When Mg3PtPd8 (R-3m) is calculated with PET-OMAD-S (machine-learned potential), the arithmetic mean of the Voigt and Reuss shear moduli is 40.43 GPa, the polycrystalline Young's modulus (Hill) is 110.9 GPa, the stiffness matrix element C11 is 216.7 GPa, the stiffness matrix element C12 is 113.1 GPa, the stiffness matrix element C13 is 94.63 GPa and the stiffness matrix element C33 is 257.6 GPa. When MnPt4Cd3 (Pmmm) is calculated with MACE-MPA-0 (machine-learned potential), the arithmetic mean of the Voigt and Reuss shear moduli is 52.93 GPa, the polycrystalline Young's modulus (Hill) is 141.7 GPa, the Poisson's ratio (Hill) is 0.338, the longitudinal sound velocity v_l (polycrystalline) is 3.877 km s⁻¹, the transverse wave speed c_T in a polycrystalline solid is 1.917 km s⁻¹ and the Debye temperature from elastic constants is 249.7 K. We ran PET-MAD-S 1.6 (machine-learned potential) on MgRuIn (Amm2) and found that its arithmetic mean of the Voigt and Reuss shear moduli is 56.75 GPa, its polycrystalline Young's modulus (Hill) is 144.7 GPa, its Poisson's ratio (Hill) is 0.275, its longitudinal sound velocity v_l (polycrystalline) is 4.845 km s⁻¹, its transverse wave speed c_T in a polycrystalline solid is 2.700 km s⁻¹ and its Debye temperature from elastic constants is 347.6 K. We ran PET-MAD-S 1.6 (machine-learned potential) on InAlAsSb (P4/mmm) and found that its arithmetic mean of the Voigt and Reuss shear moduli is 27.43 GPa, its polycrystalline Young's modulus (Hill) is 71.79 GPa, its stiffness matrix element C11 is 102.0 GPa, its stiffness matrix element C12 is 64.01 GPa, its stiffness matrix element C13 is 25.16 GPa and its stiffness matrix element C33 is 131.1 GPa.